TiH(NH2)Cl adsorbate on the N/Ti-terminated TiN(100) facet / rev-vdW-DF2 / net Bader charge on the adsorbate: -0.25 e / work function change on adsorption (one adsorbate per 1.07 nm²): 0.17 eV / highest harmonic wavenumber of the adsorbate: 3432 cm-1
adsorbate-free Au(111) surface, ordered monolayer of the alkyne C10H18 (R-C≡CH → RCC* + ½ H2, R = octyl), packing density 3.92 molecules/nm², 2 per supercell / rev-vdW-DF2 (remark: this kind of calculation missed its lab check; such changes were mostly too negative; without the herringbone reconstruction) / change in work function on coating: -1.90 eV
Mo in Im-3m, H-N pair (interstitial H and interstitial N), 108-site supercell, 3.03 Å apart, sharing 1 host neighbour, H beside 4 Mo, N beside 6 Mo / r2SCAN meta-GGA / change in the relaxation volume on pairing: 0.0 Å³ / largest displacement of a host atom: 0.36 Å / Bader charge of H: -0.52 e / shortest H-Mo distance: 1.82 Å / Bader charge of N: -1.51 e / shortest N-Mo distance: 1.94 Å
AlB2-type TiB2 in P6/mmm / r2SCAN + Boltzmann transport with electron-phonon scattering (remark: this method missed its lab check) / phonon-limited resistivity at 295 K (along a): 6.08 μΩ cm / phonon-limited resistivity at 295 K (along c): 7.73 μΩ cm / phonon-limited resistivity at 295 K (from the conductivity's mean over directions): 6.54 μΩ cm / electron mean free path at 295 K, as ρλ over the phonon-limited resistivity: 34.4 nm
cubic In2O3, Al on the In site, In site, CN = 6 (O), d_avg = 2.18 Å, M = 1 μB (q = +1), 0 μB (q = 0), metastable at q = +1 / DD-r2SCAN / mass-weighted displacement ΔQ between the charge states (+1/0): 3.05 amu^½ Å / largest displacement of an atom between the charge states (+1/0): 0.22 Å
Mg segregated at the Σ3 (112)[1-10] symmetric tilt grain boundary in fcc Rh, replacing rhodium 0.5 Å from the grain-boundary plane, one solute atom for every 0.71 nm² / r2SCAN meta-GGA (remark: this method missed its lab check) / segregation energy from a substitutional site in bulk Rh (negative if bound): -0.04 eV
am-Ga2O3, O atom (bonded to 3 Ga; 3.74 Å from the defect) at an O vacancy holding two H (charge +2; as one H on metal and a hydroxyl; the missing O was bonded to 3 Ga; nearest metals Ga at 1.8 Å, Ga at 1.9 Å, Ga at 2.4 Å, Ga at 3.1 Å and Ga at 3.5 Å) / r2SCAN meta-GGA (remark: not checked against measurements; a learned potential made the glass; without the cell's charged background, about 0.2 eV higher per unit of positive charge; with the core hole its sign may differ) / initial-state O 1s binding-energy shift (relative to its element's mean in the defect-free film): 0.44 eV / initial-state O 1s binding-energy shift (relative to the same atom without the defect): -0.08 eV
polar orthorhombic (Pca21) HfO2 with Ba on 3.12% of the cation sites and compensating vacancies on 1.56% of the O sites, (001) film at +2% biaxial strain, one quasi-random Hf31BaO63 cell, lowest unconstrained path found for polarization reversal in 32 formula units / HSE06 on r2SCAN+rVV10 geometries / computed band gap (at the transition state): 5.46 eV
gaseous SiHFI, name: fluoroiodosilyl radical / ωB97M-V//ωB97X-D3(BJ) (remark: not checked against measurements) / vertical ionization energy: 8.65 eV / vertical electron affinity: 1.59 eV / adiabatic electron affinity: 2.48 eV / anion vertical detachment energy: 3.03 eV
gas-phase ion-pair formation e⁻ + SnHEt2 → SnEt2⁺ + H⁻ + e⁻ / r2SCAN-D4//ωB97X-D3(BJ) (remark: not checked against measurements) / thermochemical threshold energy at 0 K: 8.63 eV
Si, interstitial C complexed with B on a lattice site, charge 0, spin 1/2, about C2v symmetry, nucleus: Si with 1 C at 1.87 Å and 3 Si at 2.34 to 2.44 Å, 1.87 Å from the atom with the most spin, mean of 2 alike / DD-PBE0 on HSE06 geometries / net spin on the atom (in its Voronoi cell): 0.013 electrons
(Ga + Ta)-doped rutile TiO2 (8-f.u. cell, Ti sites substituted with 2 Ga and 2 Ta), most stable ordering identified (Cm), optimized at zero stress, undistorted rutile axes labeled so that a ≤ b / DFT (PBEsol) (remark: not checked against measurements) / lattice constant a: 4.631 Å / lattice constant b: 4.631 Å / lattice constant c: 2.979 Å / volume per formula unit: 31.95 Å³ / largest deviation of a cell angle from 90°: 0.4 degrees
a-Al2O3/a-InGaZnO4 interface with a nearby oxygen vacancy, mixed Al/Ga/In coordination (1/1/1), 0.7 Å inside a-InGaZnO4 from interface 2, EF at the top of the a-InGaZnO4 valence band, μ set by molecular O2 / HSE06 hybrid DFT (remark: one site in one model; not converged with the cell's size; a lower structure may be missing; not checked against measurements) / formation energy (charge +2): -1.28 eV
gas-phase reaction Ag(C5Me5) → Ag + C5Me5 / ωB97M(2)//PBE0-D3(BJ) (remark: not checked against measurements) / bond dissociation enthalpy at 298 K: 117.7 kJ/mol
absorbed moisture (a single H2O, molecular or as two -OH groups) in amorphous indium-gallium-zinc oxide with a metal atom ratio of 4:1:1, at a site beside a void where it rests at charge 0 as two hydroxyls, with O bonded to Ga at 1.86 Å, In at 2.19 Å, and O bonded to Zn at 2.10 Å, In at 2.25 Å, In at 2.27 Å / r2SCAN meta-GGA (remark: a learned potential made the glass; not checked against measurements, and a related check on crystals missed; one site in one model) / energy as two hydroxyls less that as the whole molecule: -0.48 eV
amorphous 2:1:1 indium-gallium-zinc oxide, O atom (bonded to 2 In and 1 Zn at 1.93 to 2.21 Å), melt-quench model no. 3, without defects / r2SCAN with semicore states (remark: such values missed their lab check; a learned potential made the glass) / quadrupole coupling C_Q of ¹⁷O: 1.89 MHz
the second intermediate in the aqueous cleavage of the Si-Si bond of SiH2(SiH3)-SiH3 (a cluster model of silicon) by HO2⁻ (keeping its O-O bond), 3 further explicit waters, etchant at 1 mol/L, associative path; at this point: with the bond broken and a new group on the center / ωB97M-V/SMD//B3LYP-D4 / intrinsic atomic orbital charge on the central Si: 0.83 e / intrinsic atomic orbital charge on the leaving Si: -0.20 e / Si-O Wiberg bond order (new bond): 0.67
amorphous In-Ga-Zn oxide (In:Ga:Zn = 4:2:3), O atom (neighbours Ga at 1.87 Å (which has 4 O), In at 2.13 Å (4 O), In at 2.16 Å (5 O); 2.76 Å from the defect) at an O vacancy (charge 0; the missing O was bonded to 1 In, 1 Ga and 2 Zn; nearest metals Ga at 1.7 Å, Zn at 1.9 Å, Zn at 2.0 Å, In at 2.9 Å and Ga at 3.2 Å), 1 eV broadening, energy scale calibrated to ZnO's measured peak / r2SCAN with half a core hole (remark: such values missed their lab check; a learned potential made the glass) / onset of the O K-edge absorption (where the cross-section reaches 0.25 Mb): 530.94 eV / centroid of the O K-edge absorption (over 528 to 548 eV): 538.74 eV / peak energy of the O K-edge absorption (1st of 3 peaks): 534.0 eV / peak energy of the O K-edge absorption (2nd of 3 peaks): 536.4 eV / peak energy of the O K-edge absorption (3rd of 3 peaks): 540.0 eV
delta-Ni5Ga3, r2SCAN cell and atomic positions, with b > a > c / HSE06 hybrid DFT / ballistic conductance per area (across the (111) plane): 0.569 ×10¹⁵ S/m²
Mo(OH)Cl adsorbed on Mo/N-terminated β-Mo2N(001) / optB88-vdW//rev-vdW-DF2 (remark: the same calculation in rev-vdW-DF2 missed its lab check) / formation energy (against Mo(s), HCl(g), H2O(g) and H2(g)): -2.33 eV
one Mo atom on free-standing pristine monolayer h-BN, at 2% biaxial tension / RPBE on r2SCAN+rVV10 geometries (remark: the same calculation in r2SCAN+rVV10 missed its lab check) / binding energy (at its deepest site, against the free atom, positive if bound): -0.13 eV / energy relative to the free atom (at the transition state for passing through): 5.19 eV
the aqueous cleavage of the Ge-H bond of GeH(GeH3)2-H (a cluster model of germanium) by water (helped by F⁻), 3 further explicit waters, etchant at 1 mol/L, direct path with no adduct / r2SCAN-D4/SMD//B3LYP-D4 (remark: this method missed its lab check; the change with temperature is unreliable; ωB97M-V's barriers for Ge and SiGe are far above those from measured etch rates) / log10 of the Eyring rate per bond in s⁻¹ (80 °C, 1 mol/L of etchant): -10.0
porous low-k organosilicate glass (SiCOH) with two methyl groups per three Si atoms (simulated as Si27C18O45H54), one triplet O2 molecule, at the migration bottleneck of one glass model, centred 2.79 Å from the nearest atom before gas insertion, tightest contact 2.81 Å from guest O to host H / PBE0-D3(BJ) on r2SCAN+rVV10 geometries (remark: not checked against measurements; the glass is a bond-switching model; the search can miss sites where the gas takes an electron or reacts; the top is approximate, as no saddle converged) / barrier to permeation (highest point of the easiest path through the glass, relative to the free gas): -0.12 eV / barrier to diffusion (highest point of the easiest path through the glass, relative to the lowest site): 0.06 eV
amorphous Al2O3 with 7.2 OH per nm², reaction O-H* + MoCl5 → O-MoCl4* + HCl at a full inhibitor layer of benzenethiol (bound by PhSH + OH* → C6H5S* + H2O; 2.7 per nm²), 1.11 nm² cell, gas at 10 Pa / transition-state theory on rev-vdW-DF2//r2SCAN+rVV10 (remark: not checked against measurements; from a constrained structure, not a true saddle; one patch of a glass that a learned potential made; the slab has a lower form; with estimated vibrations) / log10 of the rate constant of the reaction from the adsorbed state in s⁻¹ (400 °C): 0.3
reaction RhH(PF3)4* → RhH(PF3)3* + PF3* on Si-terminated MnP-type RhSi(011) (axes b < a < c) / harmonic transition-state theory on rev-vdW-DF2 (remark: this method missed its lab check on barriers) / log10 of the forward rate constant in s⁻¹ (200 °C): 6.7 / log10 of the forward rate constant in s⁻¹ (300 °C): 7.7 / log10 of the forward rate constant in s⁻¹ (400 °C): 8.4 / log10 of the backward rate constant in s⁻¹ (300 °C, per site at unit coverages): -12.2 / log10 of the reaction probability per collision from the gas (300 °C): -4.6
the reaction cyclo[C(CH2)CHCHCHCH]* + O* → cyclo[C(CH)CHCHCHCH]* + OH* on Ir(111) / harmonic transition-state theory on RPBE//rev-vdW-DF2 / log10 of the forward rate constant in s⁻¹ (200 °C, per site at unit coverages): -2.4 / log10 of the forward rate constant in s⁻¹ (300 °C, per site at unit coverages): 0.3 / log10 of the forward rate constant in s⁻¹ (400 °C, per site at unit coverages): 2.2 / log10 of the backward rate constant in s⁻¹ (300 °C, per site at unit coverages): 7.7
HfSiO4 in I41/amd, Mo on Si's site / DD-RSH-CAM / zero phonon line (electron capture at charge +1): 4.45 eV / relaxation energy (electron capture at charge +1): 1.24 eV / mean phonon energy (electron capture at charge +1): 100 meV / lower bound on the Huang Rhys factor (electron capture at charge +1): 12.5 / classical barrier to nonradiative capture (electron capture at charge +1): 2.08 eV / emission peak if radiative (electron capture at charge +1): 3.21 eV
SnS-type phase of monolayer SnS, at +4% strain along the armchair axis with the other axis held, uniform polarization reversal at fixed lattice, at the transition state / r2SCAN+rVV10 (remark: not checked against measurements) / shortest Sn-S distance (Sn with 5 neighbors): 2.54 Å / longest Sn-S distance (Sn with 5 neighbors): 3.37 Å
gaseous ClO3F⁻, doublet, anion of: fluorotrioxochlorine / ωB97X-D3(BJ) / Hirshfeld charge on the Cl atom: 0.52 e / Hirshfeld charge on each O atom: -0.35 e / Hirshfeld charge on the F atom: -0.46 e / Hirshfeld spin population on the Cl atom: 0.24 / Hirshfeld spin population on each O atom: 0.12 / Hirshfeld spin population on the F atom: 0.40
polar orthorhombic (Pca21) Hf0.5Zr0.5O2 with Sr on 6.25% of the cation sites and compensating vacancies on 3.12% of the O sites, zero external stress, single Hf15Zr15Sr2O62 SQS cell, concerted ferroelectric switching by O migration across the cation layers via Pbcm / DFT (PBEsol) (remark: not checked against measurements) / switching barrier: 131.1 meV per formula unit / energy of the reversed state relative to the start, with the dopants left in place: 0.6 meV per formula unit / spontaneous polarization (half the charge switched along c): 62.5 μC/cm²
AlN (wurtzite), B content 4.17% and Y content 4.17% of cation sites, zero stress, one Al44B2Y2N48 special quasirandom structure (SQS) / DFT-LDA / static permittivity perpendicular to c (at fixed strain): 8.72 / static permittivity along c (at fixed strain): 10.11
gas-phase silylation reaction CrO2Cl2 + SiH4 → CrO2(SiH3)Cl + HCl / transition-state theory with Eckart tunneling on PW6B95-D3(BJ)//ωB97X-D3(BJ) (remark: not checked against measurements; a lower saddle may exist) / log10 of the rate constant in cm³ molecule⁻¹ s⁻¹ (100 °C, high-pressure limit): -34.9 / log10 of the rate constant in cm³ molecule⁻¹ s⁻¹ (200 °C, high-pressure limit): -30.3 / log10 of the rate constant in cm³ molecule⁻¹ s⁻¹ (300 °C, high-pressure limit): -27.2 / log10 of the rate constant in cm³ molecule⁻¹ s⁻¹ (400 °C, high-pressure limit): -25.0